crystal & symmetry & theory & result & measured \\
\hline
Sc2SiTe5 & P2/m & r2SCAN+rVV10 & calculated direct gap Eg^dir 0.60 eV & - \\
SrCoO2F & P2_1 & r2SCAN+U & calculated direct gap Eg^dir 1.89 eV & - \\
cubic perovskite KMgH3 & - & HSE06 & calculated direct gap Eg^dir 5.85 eV & - \\
Ba12Lu5Bi9O42 & C2/m & r2SCANh & calculated direct gap Eg^dir 1.05 eV; density ρ 7.97 g/cm³; energy above the lowest-energy combination of other phases 38 meV per atom & - \\
AlF3 & R3m & r²SCAN & calculated direct gap Eg^dir 7.08 eV & AlF3 (R-3c): band gap 11.0 eV (approximate value) \\
Sc2Ti2O7 & C2/m & HSE06 & calculated direct gap Eg^dir 5.58 eV & - \\
Li2BeCl4 & P-3m1 & r2SCAN0 & calculated direct gap Eg^dir 8.87 eV; density ρ 2.09 g/cm³; energy above the lowest-energy combination of other phases 11 meV per atom & - \\
KTlBiF6 & P3 & HSE06 & calculated direct gap Eg^dir 3.85 eV; calculated Eg^SOC 3.32 eV & - \\
ZnGe2MoO8 & P2 & HSE06 & calculated direct gap Eg^dir 3.65 eV & - \\
MnAuNbS4 & I222 & HSE06+D3 & calculated direct gap Eg^dir 1.87 eV; density ρ 4.96 g/cm³ & - \\
HfV2O5 & P2_1/c & r2SCAN+U+rVV10 & calculated direct gap Eg^dir 1.05 eV & - \\
CoGe2S4 & C2 & HSE06 & calculated direct gap Eg^dir 1.73 eV & - \\